DFT results

According to DFT (r2SCAN), Gd2CoSi2 [C2/m] has a bulk modulus K of 88 GPa.
At the DFT (r2SCAN) level, orthorhombic Ti8MnAl2 [Immm] shows a ΔEf of -0.18 eV per atom.